Simulation summary

With HSE06, we obtain for the Au(Zr) defect in K2NiF4-type Ba2ZrO4 (1 of 5 replaced) (remark: doubtful: it includes the strain energy of another functional's geometry) a substitution energy of 12.05 eV.